r2SCAN+rVV10 run on hexagonal Sc5Ge3(10-10) with a hexagonal Hf(10-11) overlayer finished: work of interfacial separation = 3.11 J m-2, minimum atom–atom distance between film and substrate = 2.72 Å, work function difference (Hf minus Sc5Ge3) = -0.64 eV
r2SCAN+rVV10 with HSE06 band edges run on chalcopyrite CuAlTe2(110) covered by tetragonal CuInSe2(110) finished: VBO (CuInSe2 − CuAlTe2) = -0.19 eV
a dielectric-dependent hybrid+SOC run on LaAl0.75Sc0.25O3–AgTa0.5Nb0.5O3 heterointerface on LaAl0.75Sc0.25O3(001) (remark: this method failed a lab check: barrier for electrons) finished: CBO (AgTa0.5Nb0.5O3 − LaAl0.75Sc0.25O3) = -2.520 eV
r2SCAN+rVV10 run on hexagonal BeO(11-20) with a fluorite-type NiSi2(111) overlayer finished: minimum atom–atom distance between film and substrate = 1.86 Å, interface dipole Δ = 1.01 eV
r2SCAN+rVV10 with HSE06 band edges run on P63/mmc Nb2AlC(0001) on Fd-3m C(111) (remark: this method failed a lab check: a barrier's change between two metals on one substrate) finished: φBn = 4.45 eV, φBp = 0.86 eV
r2SCAN+rVV10 run on P63/mmc Hf(0001) on Ia-3 Dy2O3(110) (remark: this method failed a lab check: work of separation) finished: work of interfacial separation = 1.82 J m-2
r2SCAN+rVV10 with HSE06 band edges run on orthorhombic Ag5SbS4(110) covered by rhombohedral Bi2Te2Se(0001) finished: VBO (Bi2Te2Se − Ag5SbS4) = 0.61 eV
r2SCAN+rVV10 run on tetragonal Ta2Ni(110) with a tetragonal BaNb7O9(001) overlayer finished: work of interfacial separation = 2.86 J m-2, minimum atom–atom distance between film and substrate = 2.09 Å, work function difference (BaNb7O9 minus Ta2Ni) = -0.94 eV
r2SCAN with HSE06 band edges run on Mo3Ge on Cd2SeTe(110) (remark: this method failed its lab check) finished: φBn = -0.12 eV, φBp = 1.21 eV
r2SCAN with HSE06 band edges run on MgB2/ZnO(0001) metal-semiconductor junction (remark: this method failed its lab check) finished: φBn = -0.49 eV, φBp = 2.99 eV
r2SCAN+rVV10 run on Fm-3m Co2MnSi(110) on Pnma SrRuO3(100) finished: work of interfacial separation = 2.22 J m-2, minimum atom–atom distance between film and substrate = 1.91 Å, work function difference (Co2MnSi minus SrRuO3) = -0.14 eV
r2SCAN run on substitutional La on the Ti site at the C49-TiSi2(010)/Si(001) interface, 1.69×10¹⁴ cm⁻² (remark: the contact is strongly strained; a lone dopant may differ; an idealized interface; this method failed its lab check) finished: layer-resolved impurity site energy, titanium site, atomic layer 2 of C49-TiSi2, vs. main interface site = 0.00 eV, energy difference between X_Ti in bulk C49-TiSi2 and the impurity at the main interface site (bulk minus interface) = 3.61 eV
r2SCAN+rVV10 run on spinel MgIn2S4(100) with a cubic ZnSe(100) overlayer finished: work of interfacial separation = 1.64 J m-2, minimum atom–atom distance between film and substrate = 2.31 Å, interface dipole Δ = 0.44 eV
r2SCAN+rVV10 run on orthorhombic Sb2Se3(100) with an orthorhombic Sb2S3(100) overlayer finished: work of interfacial separation = 0.43 J m-2, minimum atom–atom distance between film and substrate = 3.49 Å, interface dipole Δ = 0.12 eV
r2SCAN+rVV10 run on TiN(001)/B-ended AlB2(0001) interface finished: interface distance d_int = 2.32 Å
r2SCAN with HSE06 band edges run on Ti3Pt5/CdTe(001) metal-semiconductor junction (remark: this method failed its lab check) finished: φBn = 0.65 eV, φBp = 0.60 eV
HSE06+SOC run on In0.75Ga0.25As0.75Sb0.25–InAs0.875Sb0.125 heterointerface on Al0.75Ga0.25Sb(001) finished: CBO (InAs0.875Sb0.125 − In0.75Ga0.25As0.75Sb0.25) = -0.044 eV, VBO (In0.75Ga0.25As0.75Sb0.25 − InAs0.875Sb0.125) = 0.111 eV, calculated band gap Eg of In0.75Ga0.25As0.75Sb0.25 = 0.051 eV, calculated band gap Eg of InAs0.875Sb0.125 = 0.118 eV
r2SCAN with HSE06 band edges run on Lu/InP(100) metal-semiconductor junction (remark: this method failed a lab check: a barrier's change between two contacts on one III–V crystal; this method failed a lab check: a barrier's change between two nitrides or other such compounds on Si or Ge) finished: φBn = 0.19 eV, φBp = 1.15 eV
r2SCAN+rVV10 run on Rh(111)/β-silicon nitride-type Si3N4(10−10) interface finished: interface distance d_int = 1.87 Å
r2SCAN+rVV10 run on rhombohedral NaErS2(0001) with a tetragonal ZnCN2(110) overlayer finished: work of interfacial separation = 0.41 J m-2, minimum atom–atom distance between film and substrate = 2.38 Å, interface dipole Δ = 1.76 eV
r2SCAN+rVV10 run on CuAu(101) on NiSi2(110) (fluorite structure) finished: work of separation (WoS) = 2.49 J m-2, W_adh (upper limit 2 × metal surface energy) = 2.49 J m-2, Young's contact angle = 39 degrees, interface distance d_int = 2.01 Å
r2SCAN+rVV10 run on tetragonal ZnSnAs2(100) with a cubic CuBr(100) overlayer, fit 3 finished: d_min across the interface = 2.28 Å
r2SCAN run on VSi2/BP(001) metal-semiconductor junction finished: interfacial energy γ = 1.98 J m-2
r2SCAN run on Gd5Si3/Si(111) metal-semiconductor junction, with segregated Mo finished: interfacial energy γ = 0.18 J m-2